First-principles data

- orthorhombic SrIr2Al5 in Immm, #71: DFT-r2SCAN imaginary part of the interband dielectric function at 3 eV 8.9, imaginary part of the interband dielectric function at 5 eV 7.1
- orthorhombic LaRuCu in Imma, #74: DFT-r2SCAN imaginary part of the interband dielectric function at 3 eV 19, imaginary part of the interband dielectric function at 5 eV 8.7
- tetragonal titanium(II) telluride in I41md, #109: DFT-r2SCAN imaginary part of the interband dielectric function at 3 eV 13, imaginary part of the interband dielectric function at 5 eV 10
- monoclinic Y6As2PTe3 in C2/m, #12: r²SCAN+rVV10 imaginary part of the interband dielectric function at 3 eV 7.2, imaginary part of the interband dielectric function at 5 eV 10